Simulation summary

r²SCAN+rVV10 predicts that trigonal Bi2Ca4Te3Br2 (P-3m1) has a calculated band-gap energy of 0.95 eV.

linear response in PBEsol predicts that hexagonal BeTiSi (P63/mmc) has a total EPC strength of 0.14.

DFT-r2SCAN predicts that KGaGe2O6 (C2221) has a ΔH_f of -1.94 eV per atom.

DFT-r2SCAN gives tetragonal PdBaH2 (P42/mmc) a ΔH_f of -0.52 eV per atom.